Computed values

DFT (PBE) run on orthorhombic Ca2Ir2Ge in No. 71 finished: total magnetic moment per atom = 0.00 μ_B/atom
r2SCAN meta-GGA run on cubic Ru2FeSn in No. 225 finished: enthalpy of formation = -0.10 eV atom⁻¹